Calculated properties

Si2Cl6 adsorbate on a clean AlN(10-10) substrate, undissociated, 1.08 molecules/nm²; r2SCAN+rVV10 (remark: at best metastable, as a reacted form is lower in r2SCAN+rVV10); Bader charge on the adsorbate (net, positive for electron loss) -0.14 e; E_vac(after adsorption) − E_vac(before adsorption) -0.62 eV
α-Al2O3 in R-3c, vanadium (V, which isn't a vacancy) on Al's site, charge -1, spin 3/2, about C3 symmetry, nucleus: Al with 6 O at 1.81 to 1.98 Å, 3.52 Å from the atom with the most spin, mean of 3 alike; r2SCAN on HSE06 geometries (remark: the isotropic part lacks core polarization); a_iso(²⁷Al) 3.78 MHz; axial part b of the aluminum-27 hyperfine interaction (A∥ = A_iso + 2b) 0.55 MHz
intermediate of the gas-phase ligand exchange Ti(N(CH3)2)2Cl2 + Al(CH3)3 → Ti(N(CH3)2)2(CH3)Cl + Al(CH3)2Cl, on the singlet surface, new bonds made with the old ones still present; ωB97M-V//ωB97X-D3(BJ) (remark: not checked against measurements); enthalpy relative to the separated reactants at 298 K -25.5 kJ/mol
baddeleyite-type HfO2, Ta on the Hf site complexed with Ba on the Hf site, total magnetic moment 1 μB for q = +2 and 0 μB for q = +1; DD-r2SCAN (remark: the host also self-traps holes; from an extrapolated curve; such barriers missed their lab check, and real ones can be far lower); ΔEb for hole capture, q = +1 (classical, from potential energy curves along the configuration coordinate) 0.01 eV; ΔEb for h⁺ capture (Marcus), initial charge state +1 0.03 eV
wurtzite GaN in P63mc, Fe on Ga's site next to In on Ga's site, charge 0, spin 5/2, about Cs symmetry, nucleus: N with 2 Ga at 1.93 Å, 1 Fe at 1.95 Å and 1 In at 2.10 Å, 1.95 Å from the atom with the most spin; r2SCAN on HSE06 geometries; CQ(¹⁴N) -0.63 MHz; integrated spin magnetization in the atom's Voronoi volume 0.198 electrons
unsupported 6-cation-layer Hf0.5Zr0.5O2 (100) slab cleaved from the centrosymmetric orthorhombic Pbcn phase, indexing cell: 4.9 × 5.7 × 5.2 Å, cation order: alternating Hf/Zr planes, HF coverage: 1 per 30 Å² cell on each face; r2SCAN+rVV10 (remark: not checked against measurements; sensitive to the arrangement of H); size of the vacuum-level shift from one face to the other 0.01 eV
freestanding (001)-oriented HfO2 thin film 6 cation layers thick, cut from the ferroelectric orthorhombic Pca2_1 phase, P along [001], 1×2 supercell, 2 each of OH⁻ on the (+) polar surface and H⁺ on the (−) polar surface, Hf-site doping with 2 Sc plus 1 O vacancy per 52 Å² supercell, Sc in cation layer 1 counted from the (−) surface; r2SCAN on r2SCAN+rVV10 geometries (remark: not checked against measurements; sensitive to the arrangement of H); doping-induced shift of the vacuum level at the positive polar face relative to that at the negative polar face 0.05 eV
monoclinic O2Zr in P21/c, No. 14, N on the O site complexed with Al on the Zr site, charge -1, spin 1/2, on the O site with 3 Zr at a mean 2.09 Å, about C1 symmetry, nucleus: Zr with 6 O at 2.04 to 2.29 Å and 1 N at 2.20 Å, 2.2 Å from the atom with the most spin; HSE06 (remark: this charge is never the stable one); CQ(⁹¹Zr) -23.3 MHz; η_EFG 0.76; integrated spin magnetization in the atom's Voronoi volume 0.001 electrons; PAW-sphere s spin population of the atom -0.003 electrons; integrated d spin density inside the atomic PAW sphere -0.003 electrons; f-orbital spin population in the atom's PAW sphere 0.001 electrons
NO on anatase TiO2(101) fluorinated to 5.2 nm⁻² terminal F plus 5.2 nm⁻² bridging F, undissociated, 0.86 molecules/nm²; r2SCAN+rVV10 (remark: the gap nearly closes, so it's sensitive to the cell and method); E_def(surface) 0.07 eV; E_def(adsorbate) 0.05 eV; interaction term of the adsorption energy, with adsorbate and surface in their deformed geometries -0.52 eV; adsorption energy contribution from nonlocal vdW correlation -0.10 eV; change in zero-point energy upon adsorption 0.02 eV; highest harmonic vibrational frequency of the adsorbate 1973 1/cm
H at an interstitial site in amorphous In-Ga-Zn oxide (In:Ga:Zn = 1:3:6 at. ratio), sample #1, 154 atoms; HSE06 (relaxed in HSE06) + transition-state theory with r2SCAN prefactors (remark: a learned potential made the glass; the activation energy is too high, to judge by measurements); log₁₀(D / cm² s⁻¹) in charge state +1 at 100 °C -16.5; log₁₀(D / cm² s⁻¹) in charge state +1 at 200 °C -13.3; log₁₀(D / cm² s⁻¹) in charge state +1 at 300 °C -11.3; log₁₀(D / cm² s⁻¹) in charge state +1 at 400 °C -9.8
MgO, N on the O site complexed with F on the O site, charge +1, spin 1/2, about C2 symmetry, nucleus: Mg with 4 O at 2.02 to 2.10 Å, 1 N at 2.10 Å and 1 F at 2.25 Å, 2.1 Å from the atom with the most spin, mean of 2 alike; DD-PBE0 on HSE06 geometries (remark: the sign means little, as η is near 1); magnesium-25 quadrupole coupling constant eQV_zz/h 8.50 MHz
β-Ga2O3, Re on the Ga site, charge +2, spin 1, on the Ga site with 6 O at a mean 2.00 Å, about C1 symmetry, nucleus: Ga with 4 O at 1.82 to 1.87 Å, 3.4 Å from the atom with the most spin; HSE06 (remark: the isotropic part lacks core polarization); smallest-magnitude principal value of the ⁶⁹Ga hyperfine tensor 24.2 MHz; middle principal value of A(⁶⁹Ga) by magnitude 24.5 MHz; largest-magnitude principal value of the ⁶⁹Ga hyperfine tensor 30.0 MHz
α-cristobalite SiO2(101) with 4.9 single silanols per nm², band of the torsion of OH bonded to Si (mixed with the Si-O stretch of OH bonded to Hf and Si; one mode per cell) at the reacting site after the step O-Hf(OMe)3* → O-HfH(OMe)2* + H2C=O (earlier: Hf(OMe)4 monomer binds at O-H and loses OMe as MeOH), 1.6 nm² cell; rev-vdW-DF2 (remark: such values missed their lab check in r2SCAN+rVV10; the product may have lower forms); band position (harmonic approximation) 842 1/cm
non-crystalline In-Zn oxide of metal composition In:Zn = 1:5, In atom (bonded to 5 O; 3.85 Å from the defect) at an O vacancy holding one H (charge -1; as H on metal; the missing O was bonded to 1 In and 3 Zn; nearest metals Zn at 1.9 Å, Zn at 2.0 Å, Zn at 2.1 Å, In at 2.6 Å and Zn at 3.1 Å); LAK on r2SCAN geometries (remark: such values missed their lab check, which had only other elements; a learned potential made the glass; metals trap two of the electrons, and in HSE06 such forms are almost never as stable as charge +1); quadrupole coupling constant C_Q of ¹¹⁵In -41 MHz
Mo2C in Pbcn, B migration by the interstitial mechanism; r2SCAN+rVV10 on rescaled r2SCAN geometries (remark: not checked against measurements); migration barrier for 3D diffusion without ZPE correction 2.84 eV; 3D diffusion barrier with r2SCAN zero-point correction 2.83 eV
MeOH adsorbed on Ge(111), with one H on each top Ge atom, undissociated, 0.80 molecules/nm²; ωB97M-V//r2SCAN+rVV10 (remark: not checked against measurements); ΔE_ads (negative means binding) -0.22 eV